First-principles data

PSG with a 1:8 P:Si atomic ratio (modeled as Si$_{32}$P$_4$O$_{74}$), reaction P-O + HF → P-F + H-O of one molecule with one P-O bond, at one 1.58 Å bond picked for a low transition state, with the attacked P bonded to 4 O, and the leaving O to 1 P and 1 Si at an angle of 137° to the bond, at the transition state by r2SCAN+rVV10 (remark: the glass is a bond-switching model; other bonds change too; the highest of 2 saddles; the H passes by way of another atom; a higher saddle may lie on the way) → atoms-in-molecules (AIM) charge on the P undergoing attack 3.77 e, net Bader charge on the departing O -1.52 e, Bader charge on the F atom of the molecule -0.81 e, partial charge (Bader) on the transferred H 0.68 e